Simulation summary

[harmonic transition-state theory on optB88-vdW//rev-vdW-DF2] dissociation step *cyclo[CH2CH2CHCHCH] → *CpH + *H on the (111) surface of NiSi (Ni/Si-terminated) (remark: the same calculation in rev-vdW-DF2 missed its lab check on barriers): log10 of the forward rate constant in s⁻¹ (200 °C) = -0.8, log10 of the forward rate constant in s⁻¹ (300 °C) = 1.6, log10 of the forward rate constant in s⁻¹ (400 °C) = 3.2, log10 of the backward rate constant in s⁻¹ (300 °C, per site at unit coverages) = 4.3
[harmonic transition-state theory on rev-vdW-DF2] MoOBr2* → MoOBr* + Br* on Mo(111) (remark: this method missed its lab check on barriers; the saddle has no imaginary mode on a rigid slab): log10 of the forward rate constant in s⁻¹ (200 °C) = 11.3, log10 of the forward rate constant in s⁻¹ (300 °C) = 11.6, log10 of the forward rate constant in s⁻¹ (400 °C) = 11.7, log10 of the backward rate constant in s⁻¹ (300 °C, per site at unit coverages) = 8.6
[harmonic transition-state theory on rev-vdW-DF2] the reaction cyclo[CH(O)CH2CH2CHCHCH]* → cyclo[CCH(O)CH2CH2CHCH]* + H* on Ru(10-11) (remark: this method missed its lab check on barriers): log10 of the forward rate constant in s⁻¹ (200 °C) = 11.6, log10 of the forward rate constant in s⁻¹ (300 °C) = 11.9, log10 of the forward rate constant in s⁻¹ (400 °C) = 12.1, log10 of the backward rate constant in s⁻¹ (300 °C, per site at unit coverages) = 7.9
[harmonic transition-state theory on RPBE//rev-vdW-DF2] reaction Ti(CH3CH(CH3)O)4(NH3)* → Ti(CH3CH(CH3)O)4* + NH3* on N/Ti-terminated TiN(100) (remark: no saddle was found on the path): log10 of the forward rate constant in s⁻¹ (200 °C) = 13.0, log10 of the forward rate constant in s⁻¹ (300 °C) = 13.1, log10 of the forward rate constant in s⁻¹ (400 °C) = 13.1, log10 of the backward rate constant in s⁻¹ (300 °C, per site at unit coverages) = 6.5
[harmonic transition-state theory on rev-vdW-DF2] the reaction CH2CCHC(CH2)O* → CH2CCHCCH2* + O* on Si-terminated PtSi(011) (axes b < a < c) (remark: this method missed its lab check on barriers): log10 of the forward rate constant in s⁻¹ (200 °C) = -3.5, log10 of the forward rate constant in s⁻¹ (300 °C) = -0.4, log10 of the forward rate constant in s⁻¹ (400 °C) = 1.7
[harmonic transition-state theory on rev-vdW-DF2] formation of Mo(NH)F2* and HF* from Mo(NH)F3* and H* on the (001) facet of β-Mo2N terminated by both molybdenum and nitrogen (remark: this method missed its lab check on barriers): log10 of the forward rate constant in s⁻¹ (200 °C, per site at unit coverages) = -10.7, log10 of the forward rate constant in s⁻¹ (300 °C, per site at unit coverages) = -6.3, log10 of the forward rate constant in s⁻¹ (400 °C, per site at unit coverages) = -3.3, log10 of the backward rate constant in s⁻¹ (300 °C, per site at unit coverages) = 9.3
[harmonic transition-state theory on r²SCAN+rVV10//rev-vdW-DF2] reaction Ni(iPr-amd)2* → Ni(CH3CH(CH2)NC(CH3)NCH(CH3)CH3)(iPr-amd)* + H* on Al/Ni-terminated NiAl(110) precovered with 21.9 Ni per nm², 1.64 nm² cell, iPr-amd: N,N'-diisopropylacetamidinate (remark: the same calculation in rev-vdW-DF2 missed its lab check on clean surfaces' barriers; may include the slab's own magnetism; the barrier may be far too high, as the path may not begin at the reactant's lowest pose; may be too fast, as any rise to the separated fragments isn't counted): log10 of the forward rate constant in s⁻¹ (200 °C) = 4.6, log10 of the forward rate constant in s⁻¹ (300 °C) = 5.9, log10 of the forward rate constant in s⁻¹ (400 °C) = 6.8
[harmonic transition-state theory on optB88-vdW//rev-vdW-DF2] reaction Rh(C2H4)(Cp)* → Rh(Cp)* + C2H4* on Rh(111) (remark: the same calculation in rev-vdW-DF2 missed its lab check on barriers): log10 of the forward rate constant in s⁻¹ (200 °C) = 7.9, log10 of the forward rate constant in s⁻¹ (300 °C) = 8.7, log10 of the forward rate constant in s⁻¹ (400 °C) = 9.3, log10 of the backward rate constant in s⁻¹ (300 °C, per site at unit coverages) = 6.0
[harmonic transition-state theory on rev-vdW-DF2] reaction SiN(C(CH3)(NCH3))(CH3)* → Me-amd* + Si* on Ru/Si-terminated CsCl-type RuSi(110), Me-amd: N,N'-dimethylacetamidinate (remark: this method missed its lab check on barriers; the barrier may be far too high, as the path may not begin at the reactant's lowest pose): log10 of the forward rate constant in s⁻¹ (200 °C) = 9.0, log10 of the forward rate constant in s⁻¹ (300 °C) = 9.6, log10 of the forward rate constant in s⁻¹ (400 °C) = 10.0, log10 of the backward rate constant in s⁻¹ (300 °C, per site at unit coverages) = 9.9
[harmonic transition-state theory on optB88-vdW//rev-vdW-DF2] elementary step Al(C2H5)3* → Al(C2H5)2* + C2H5* over the Al termination of θ-CuAl2(001) in the presence of 6.2 preadsorbed C2H5 species per nm², 1.46 nm² cell (remark: the same calculation in rev-vdW-DF2 missed its lab check on clean surfaces' barriers; the surface itself rearranges; the layer rearranges into a higher form than its reference, and a lower one may exist; may be too fast, as any rise to the separated fragments isn't counted): log10 of the forward rate constant in s⁻¹ (200 °C) = -17.8, log10 of the forward rate constant in s⁻¹ (300 °C) = -13.2, log10 of the forward rate constant in s⁻¹ (400 °C) = -10.0, log10 of the reaction probability per collision from the gas (300 °C, if the layer doesn't block it) = -23.9
[harmonic transition-state theory on r²SCAN+rVV10//rev-vdW-DF2] COOH* → CO2* + H* on the Si-terminated CoSi2(111) surface (remark: the same calculation in rev-vdW-DF2 missed its lab check on barriers): log10 of the forward rate constant in s⁻¹ (200 °C) = 2.8, log10 of the forward rate constant in s⁻¹ (300 °C) = 4.6, log10 of the forward rate constant in s⁻¹ (400 °C) = 5.9, log10 of the backward rate constant in s⁻¹ (300 °C, per site at unit coverages) = 0.3
[harmonic transition-state theory on rev-vdW-DF2] NH* + O* → OH* + N* on the mixed aluminum–iridium-terminated (110) surface of IrAl (remark: this method missed its lab check on barriers): log10 of the forward rate constant in s⁻¹ (200 °C, per site at unit coverages) = -2.7, log10 of the forward rate constant in s⁻¹ (300 °C, per site at unit coverages) = 0.0, log10 of the forward rate constant in s⁻¹ (400 °C, per site at unit coverages) = 2.0, log10 of the backward rate constant in s⁻¹ (300 °C, per site at unit coverages) = 6.4
[harmonic transition-state theory on rev-vdW-DF2] reaction RhCp(CO)2* → RhCp(CO)* + CO* on Al/Rh-terminated RhAl(110) (remark: this method missed its lab check on barriers): log10 of the forward rate constant in s⁻¹ (200 °C) = 10.2, log10 of the forward rate constant in s⁻¹ (300 °C) = 10.7, log10 of the forward rate constant in s⁻¹ (400 °C) = 11.0, log10 of the backward rate constant in s⁻¹ (300 °C, per site at unit coverages) = 3.8, log10 of the reaction probability per collision from the gas (300 °C) = 0.0
[harmonic transition-state theory on rev-vdW-DF2] Ir(acac)(CO)* dissociation on Ir(211) (forming Ir(CO)* + acac*), acac: acetylacetonate (remark: this method missed its lab check on barriers; the barrier may be too low, as DFT didn't follow the whole path): log10 of the forward rate constant in s⁻¹ (200 °C) = 10.1, log10 of the forward rate constant in s⁻¹ (300 °C) = 10.9, log10 of the forward rate constant in s⁻¹ (400 °C) = 11.4, log10 of the backward rate constant in s⁻¹ (300 °C, per site at unit coverages) = 6.4
[harmonic transition-state theory on r²SCAN+rVV10//rev-vdW-DF2] surface reaction CHNH2_ads → CNH2_ads + H_ads on HfN(100), Hf/N termination (remark: the same calculation in rev-vdW-DF2 missed its lab check on barriers; the program warned about an electronic state): log10 of the forward rate constant in s⁻¹ (200 °C) = 0.2, log10 of the forward rate constant in s⁻¹ (300 °C) = 2.4, log10 of the forward rate constant in s⁻¹ (400 °C) = 4.0, log10 of the backward rate constant in s⁻¹ (300 °C, per site at unit coverages) = 4.3
[harmonic transition-state theory on r²SCAN+rVV10//rev-vdW-DF2] CH2C* → CHC* + H* on the Si-terminated TaSi2(10-12) surface (remark: the same calculation in rev-vdW-DF2 missed its lab check on barriers; the surface itself rearranges): log10 of the forward rate constant in s⁻¹ (200 °C) = 2.6, log10 of the forward rate constant in s⁻¹ (300 °C) = 4.5, log10 of the forward rate constant in s⁻¹ (400 °C) = 5.9, log10 of the backward rate constant in s⁻¹ (300 °C, per site at unit coverages) = 3.0
[harmonic transition-state theory on rev-vdW-DF2] the reaction CH2NH* → CHNH* + H* on Pt(111) (remark: this method missed its lab check on barriers): log10 of the forward rate constant in s⁻¹ (200 °C) = 7.6, log10 of the forward rate constant in s⁻¹ (300 °C) = 8.6, log10 of the forward rate constant in s⁻¹ (400 °C) = 9.4, log10 of the backward rate constant in s⁻¹ (300 °C, per site at unit coverages) = 4.9, log10 of the reaction probability per collision from the gas (300 °C) = 0.0
[harmonic transition-state theory on rev-vdW-DF2] the reaction AlH3* → AlH2* + H* on Al/Co-terminated CoAl(110) (remark: this method missed its lab check on barriers): log10 of the forward rate constant in s⁻¹ (200 °C) = 13.0, log10 of the forward rate constant in s⁻¹ (300 °C) = 13.1, log10 of the forward rate constant in s⁻¹ (400 °C) = 13.1, log10 of the backward rate constant in s⁻¹ (300 °C, per site at unit coverages) = 11.8, log10 of the reaction probability per collision from the gas (300 °C) = 0.0
[harmonic transition-state theory on r²SCAN+rVV10//rev-vdW-DF2] CNH* decomposition to CN* + H* on the Si termination of C49-TiSi2(021) in the a < c < b cell setting (remark: the same calculation in rev-vdW-DF2 missed its lab check on barriers): log10 of the forward rate constant in s⁻¹ (200 °C) = 5.0, log10 of the forward rate constant in s⁻¹ (300 °C) = 6.6, log10 of the forward rate constant in s⁻¹ (400 °C) = 7.7, log10 of the backward rate constant in s⁻¹ (300 °C, per site at unit coverages) = 4.6
[harmonic transition-state theory on r²SCAN+rVV10//rev-vdW-DF2] Al(C2H5)Cl* → Al(C2H5)* + Cl* on the Al-terminated Al3Ti(110) surface (remark: the same calculation in rev-vdW-DF2 missed its lab check on barriers): log10 of the forward rate constant in s⁻¹ (200 °C) = 10.0, log10 of the forward rate constant in s⁻¹ (300 °C) = 10.5, log10 of the forward rate constant in s⁻¹ (400 °C) = 10.8, log10 of the backward rate constant in s⁻¹ (300 °C, per site at unit coverages) = 12.3
[harmonic transition-state theory on optB88-vdW//rev-vdW-DF2] CNH(a) → NH(a) + C(a), Al3Ta(110), Al termination (remark: the same calculation in rev-vdW-DF2 missed its lab check on barriers): log10 of the forward rate constant in s⁻¹ (200 °C) = 5.4, log10 of the forward rate constant in s⁻¹ (300 °C) = 6.7, log10 of the forward rate constant in s⁻¹ (400 °C) = 7.6, log10 of the backward rate constant in s⁻¹ (300 °C, per site at unit coverages) = 0.4
[harmonic transition-state theory on rev-vdW-DF2] reaction BC* → B* + C* on Al/Sc-terminated Al3Sc(111) (remark: this method missed its lab check on barriers): log10 of the forward rate constant in s⁻¹ (200 °C) = 2.4, log10 of the forward rate constant in s⁻¹ (300 °C) = 4.2, log10 of the forward rate constant in s⁻¹ (400 °C) = 5.5
[harmonic transition-state theory on r²SCAN+rVV10//rev-vdW-DF2] reaction AlH(iPr-amd)* → Al(iPr-amd)* + H* on Cu(111), iPr-amd: N,N'-diisopropylacetamidinate (remark: the same calculation in rev-vdW-DF2 missed its lab check on barriers): log10 of the forward rate constant in s⁻¹ (200 °C) = 13.0, log10 of the forward rate constant in s⁻¹ (300 °C) = 13.1, log10 of the forward rate constant in s⁻¹ (400 °C) = 13.1, log10 of the backward rate constant in s⁻¹ (300 °C, per site at unit coverages) = 11.4
[harmonic transition-state theory on RPBE//rev-vdW-DF2] the reaction TiF3* → TiF2* + F* on Al-terminated γ-TiAl(110) (remark: may include the slab's own magnetism): log10 of the forward rate constant in s⁻¹ (200 °C) = 6.4, log10 of the forward rate constant in s⁻¹ (300 °C) = 7.6, log10 of the forward rate constant in s⁻¹ (400 °C) = 8.4, log10 of the backward rate constant in s⁻¹ (300 °C, per site at unit coverages) = 11.2
[harmonic transition-state theory on optB88-vdW//rev-vdW-DF2] CH3OH* → CH2OH* + H* on Co(0001) (remark: the same calculation in rev-vdW-DF2 missed its lab check on barriers): log10 of the forward rate constant in s⁻¹ (200 °C) = 3.3, log10 of the forward rate constant in s⁻¹ (300 °C) = 4.8, log10 of the forward rate constant in s⁻¹ (400 °C) = 5.9, log10 of the backward rate constant in s⁻¹ (300 °C, per site at unit coverages) = 6.1, log10 of the reaction probability per collision from the gas (300 °C) = -6.2
[harmonic transition-state theory on optB88-vdW//rev-vdW-DF2] dissociation of adsorbed CH3F into CH3* and F* on Si-terminated t-WSi2(112) (tetragonal) (remark: the same calculation in rev-vdW-DF2 missed its lab check on barriers): log10 of the forward rate constant in s⁻¹ (200 °C) = 7.7, log10 of the forward rate constant in s⁻¹ (300 °C) = 8.5, log10 of the forward rate constant in s⁻¹ (400 °C) = 9.0, log10 of the backward rate constant in s⁻¹ (300 °C, per site at unit coverages) = -17.4, log10 of the reaction probability per collision from the gas (300 °C) = -3.4
[harmonic transition-state theory on r²SCAN+rVV10//rev-vdW-DF2] reaction NH* → H* + N* on Mo/Si-terminated tetragonal MoSi2(110) (remark: the same calculation in rev-vdW-DF2 missed its lab check on barriers): log10 of the forward rate constant in s⁻¹ (200 °C) = -0.8, log10 of the forward rate constant in s⁻¹ (300 °C) = 1.6, log10 of the forward rate constant in s⁻¹ (400 °C) = 3.3, log10 of the backward rate constant in s⁻¹ (300 °C, per site at unit coverages) = 1.1
[harmonic transition-state theory on r²SCAN+rVV10//rev-vdW-DF2] surface reaction WCl* + H* = W* + HCl* on the (110) facet of W (remark: the same calculation in rev-vdW-DF2 missed its lab check on barriers; only an estimate, as no saddle converged): log10 of the forward rate constant in s⁻¹ (200 °C, per site at unit coverages) = -13.8, log10 of the forward rate constant in s⁻¹ (300 °C, per site at unit coverages) = -8.8, log10 of the forward rate constant in s⁻¹ (400 °C, per site at unit coverages) = -5.2, log10 of the backward rate constant in s⁻¹ (300 °C, per site at unit coverages) = 13.1